Simulation summary

| crystal | case | method | remark | result |
|---|---|---|---|---|
| amorphous In-Ga-Zn oxide (In:Ga:Zn = 3:1:2) | O atom (bonded to 2 In and 1 Ga at 1.86 to 2.14 Å), defect-free, quenched sample 5 | r2SCAN meta-GGA | such values missed their lab check; a learned potential made the glass | ¹⁷O NMR quadrupolar coupling parameter C_Q 5.63 MHz; quadrupolar asymmetry parameter ηQ 0.51 |
| amorphous InGaZnO4 | O atom (bonded to 1 In, 1 Ga and 2 Zn; 3.61 Å from the defect) at an O vacancy (charge 0; the missing O was bonded to 1 In and 3 Zn; nearest metals In at 1.6 Å, Zn at 1.8 Å, Zn at 2.2 Å, Zn at 2.6 Å and In at 3.2 Å) | LAK on r²SCAN geometries | such values missed their lab check; a learned potential made the glass | ¹⁷O NMR quadrupolar coupling parameter C_Q -2.85 MHz |
| amorphous phase of In-Ga-Zn-O with 4:2:3 cation stoichiometry | O atom (bonded to 2 In and 2 Zn; 2.62 Å from the defect) at an O vacancy holding one H (charge -1; as H on metal; the missing O was bonded to 3 In and 1 Zn; nearest metals In at 1.9 Å, In at 2.2 Å, In at 2.2 Å, In at 2.4 Å and Zn at 2.9 Å) | HSE06 on r²SCAN geometries | such values missed their lab check; a learned potential made the glass; it may ionize in a larger cell; metals trap two of the electrons, and in HSE06 such forms are almost never as stable as charge +1 | ¹⁷O NMR quadrupolar coupling parameter C_Q 3.15 MHz |
| a-In-Ga-O (cation ratio In:Ga = 2:1) | O atom (bonded to 4 In; 3.13 Å from the defect) at an O vacancy holding two H (charge +2; as one H on metal and a hydroxyl; the missing O was bonded to 4 In; nearest metals In at 2.1 Å, In at 2.2 Å, In at 2.3 Å, In at 2.6 Å and In at 3.6 Å) | HSE06 on r²SCAN geometries | such values missed their lab check; a learned potential made the glass | ¹⁷O NMR quadrupolar coupling parameter C_Q 2.39 MHz |
| amorphous phase of In-Ga-Zn-O with 3:1:1 cation stoichiometry | O atom (of a hydroxyl; neighbours In at 2.27 Å (which has 6 O), In at 2.28 Å (6 O), In at 2.62 Å (6 O); H at 0.972 Å; 0.97 Å from the defect) at interstitial H (charge +1; as a hydroxyl; nearest metals In at 2.6 Å, In at 2.6 Å, In at 3.0 Å, Ga at 3.2 Å and In at 3.8 Å) | r2SCAN meta-GGA | such values missed their lab check; a learned potential made the glass | ¹⁷O NMR quadrupolar coupling parameter C_Q -6.28 MHz; quadrupolar asymmetry parameter ηQ 0.52 |
| amorphous In-Ga-Zn oxide (In:Ga:Zn = 1:3:6) | O atom (bonded to 2 Ga and 2 Zn at 1.89 to 2.24 Å), defect-free, quenched sample 1 | r²SCAN with semicore states | such values missed their lab check; a learned potential made the glass | ¹⁷O NMR quadrupolar coupling parameter C_Q -2.06 MHz |
| a-In-Ga-O (cation ratio In:Ga = 1:2) | O atom (bonded to 2 In and 1 Ga; 2.72 Å from the defect) at interstitial H (charge -1; as H on metal; nearest metals In at 1.8 Å, Ga at 2.1 Å, Ga at 3.1 Å, Ga at 3.4 Å and Ga at 3.7 Å) | LAK on r²SCAN geometries | such values missed their lab check; a learned potential made the glass; usually not the lowest form at this charge | ¹⁷O NMR quadrupolar coupling parameter C_Q 6.42 MHz |
| amorphous phase of In-Ga-Zn-O with 1:1:2 cation stoichiometry | O atom (bonded to 1 In and 3 Zn; 2.85 Å from the defect) at an O vacancy holding one H (charge -1; as H on metal; the missing O was bonded to 2 Ga and 1 Zn; nearest metals Ga at 1.6 Å, Zn at 2.0 Å, In at 3.0 Å, Zn at 3.2 Å and Zn at 3.4 Å) | r2SCAN meta-GGA | such values missed their lab check; a learned potential made the glass; it may ionize in a larger cell; metals trap two of the electrons, and in HSE06 such forms are almost never as stable as charge +1; includes a lasting rearrangement of the glass | ¹⁷O NMR quadrupolar coupling parameter C_Q -2.29 MHz; quadrupolar asymmetry parameter ηQ 0.88 |
| amorphous In-Ga-Zn oxide (In:Ga:Zn = 2:1:2) | O atom (bonded to 1 In and 3 Zn; 3.80 Å from the defect) at interstitial H (charge +1; as a hydroxyl; nearest metals Ga at 2.4 Å, In at 2.4 Å, In at 2.7 Å, Zn at 2.8 Å and Zn at 3.0 Å) | HSE06 on r²SCAN geometries | such values missed their lab check; a learned potential made the glass | ¹⁷O NMR quadrupolar coupling parameter C_Q 2.73 MHz |
| amorphous In-Ga-Zn oxide (In:Ga:Zn = 2:1:1) | O atom (bonded to 3 In and 1 Zn; to 3 In without the defect; 3.58 Å from the defect) at an O vacancy (charge 0; the missing O was bonded to 3 In and 1 Ga; nearest metals In at 1.5 Å, In at 1.9 Å, Ga at 2.4 Å, In at 2.8 Å and Zn at 3.2 Å) | HSE06 on r²SCAN geometries | such values missed their lab check; a learned potential made the glass; includes a lasting rearrangement of the glass | ¹⁷O NMR quadrupolar coupling parameter C_Q 3.18 MHz |
| a-In-Zn-O (cation ratio In:Zn = 1:1) | O atom (bonded to 1 In and 3 Zn at 1.99 to 2.13 Å), sample 3, generated by quenching, no defect introduced | r²SCAN with semicore states | such values missed their lab check; a learned potential made the glass | ¹⁷O NMR quadrupolar coupling parameter C_Q -2.82 MHz |
| amorphous phase of In-Ga-Zn-O with 10:1:1 cation stoichiometry | O atom (bonded to 1 In, 1 Ga and 1 Zn at 1.85 to 2.06 Å), sample 4, generated by quenching, no defect introduced | r²SCAN with semicore states | such values missed their lab check; a learned potential made the glass | ¹⁷O NMR quadrupolar coupling parameter C_Q 5.49 MHz |
| glassy In2O3 | O atom (bonded to 4 In at 2.09 to 2.34 Å), sample 1, generated by quenching, no defect introduced | HSE06 on r²SCAN geometries | such values missed their lab check; a learned potential made the glass | ¹⁷O NMR quadrupolar coupling parameter C_Q 1.72 MHz |
| a-In-Ga-O (cation ratio In:Ga = 1:5) | O atom (bonded to 2 Ga; to 1 In and 2 Ga without the defect; 2.36 Å from the defect) at an O vacancy (charge +2; the missing O was bonded to 3 Ga; nearest metals Ga at 2.0 Å, Ga at 2.2 Å, Ga at 2.3 Å, Ga at 3.2 Å and Ga at 3.9 Å) | LAK on r²SCAN geometries | such values missed their lab check; a learned potential made the glass | ¹⁷O NMR quadrupolar coupling parameter C_Q -5.71 MHz |
| amorphous phase of In-Ga-Zn-O with 2:2:1 cation stoichiometry | O atom (bonded to 1 In, 1 Ga and 1 Zn; 3.11 Å from the defect) at interstitial H (charge -1; as H on metal; nearest metals In at 1.7 Å, Ga at 2.5 Å, Ga at 2.6 Å, Zn at 3.2 Å and Ga at 3.3 Å) | HSE06 on r²SCAN geometries | such values missed their lab check; a learned potential made the glass; usually not the lowest form at this charge; includes a lasting rearrangement of the glass | ¹⁷O NMR quadrupolar coupling parameter C_Q 4.73 MHz |
| a-In-Ga-O (cation ratio In:Ga = 1:1) | O atom (bonded to 1 In and 2 Ga; 3.02 Å from the defect) at an O vacancy (charge 0; the missing O was bonded to 3 Ga; nearest metals Ga at 1.5 Å, Ga at 1.7 Å, Ga at 2.5 Å, In at 3.0 Å and Ga at 3.3 Å) | LAK on r²SCAN geometries | such values missed their lab check; a learned potential made the glass | ¹⁷O NMR quadrupolar coupling parameter C_Q 5.54 MHz |
| amorphous phase of In-Ga-Zn-O with 1:3:2 cation stoichiometry | O atom (bonded to 1 In, 1 Ga and 1 Zn at 1.80 to 2.11 Å), sample 3, generated by quenching, no defect introduced | r²SCAN with semicore states | such values missed their lab check; a learned potential made the glass | ¹⁷O NMR quadrupolar coupling parameter C_Q 5.17 MHz |
| amorphous phase of In-Ga-Zn-O with 1:2:1 cation stoichiometry | O atom (bonded to 1 In and 2 Ga; 2.48 Å from the defect) at an O vacancy holding one H (charge -1; as H on metal; the missing O was bonded to 1 In, 1 Ga and 1 Zn; nearest metals Ga at 1.7 Å, In at 2.1 Å, Zn at 2.5 Å, Ga at 2.9 Å and Ga at 3.1 Å) | LAK on r²SCAN geometries | such values missed their lab check; a learned potential made the glass; it may ionize in a larger cell; metals trap two of the electrons, and in HSE06 such forms are almost never as stable as charge +1 | ¹⁷O NMR quadrupolar coupling parameter C_Q 5.01 MHz |
| a-In-Zn-O (cation ratio In:Zn = 1:3) | O atom (bonded to 2 In and 2 Zn at 2.01 to 2.14 Å), sample 2, generated by quenching, no defect introduced | HSE06 on r²SCAN geometries | such values missed their lab check; a learned potential made the glass | ¹⁷O NMR quadrupolar coupling parameter C_Q -2.29 MHz |
| amorphous phase of In-Ga-Zn-O with 5:1:6 cation stoichiometry | O atom (bonded to 1 In and 3 Zn at 1.88 to 2.19 Å), sample 4, generated by quenching, no defect introduced | r2SCAN meta-GGA | such values missed their lab check; a learned potential made the glass | ¹⁷O NMR quadrupolar coupling parameter C_Q -2.81 MHz; quadrupolar asymmetry parameter ηQ 0.37 |
| a-In-Zn-O (cation ratio In:Zn = 1:2) | O atom (bonded to 1 In and 3 Zn; 3.46 Å from the defect) at interstitial H (charge +1; as a hydroxyl; nearest metals Zn at 2.5 Å, Zn at 2.6 Å, In at 2.6 Å, In at 2.6 Å and Zn at 2.8 Å) | r2SCAN meta-GGA | such values missed their lab check; a learned potential made the glass | ¹⁷O NMR quadrupolar coupling parameter C_Q 1.83 MHz; quadrupolar asymmetry parameter ηQ 0.73 |
| amorphous In-Ga-Zn oxide (In:Ga:Zn = 4:1:1) | O atom (bonded to 2 In and 1 Ga; 2.62 Å from the defect) at interstitial H (charge -1; as H on metal; nearest metals In at 1.8 Å, In at 2.0 Å, In at 2.4 Å, In at 3.2 Å and In at 3.6 Å) | LAK on r²SCAN geometries | such values missed their lab check; a learned potential made the glass; the structure isn't a minimum in HSE06; usually not the lowest form at this charge; includes a lasting rearrangement of the glass | ¹⁷O NMR quadrupolar coupling parameter C_Q 4.68 MHz |
| amorphous phase of In-Ga-Zn-O with 1:1:4 cation stoichiometry | O atom (bonded to 2 In and 2 Zn; 2.84 Å from the defect) at interstitial H (charge -1; as H on metal; nearest metals In at 1.8 Å, In at 2.0 Å, Zn at 3.0 Å, Zn at 3.0 Å and Zn at 3.2 Å) | HSE06 on r²SCAN geometries | such values missed their lab check; a learned potential made the glass; usually not the lowest form at this charge; includes a lasting rearrangement of the glass | ¹⁷O NMR quadrupolar coupling parameter C_Q 2.24 MHz |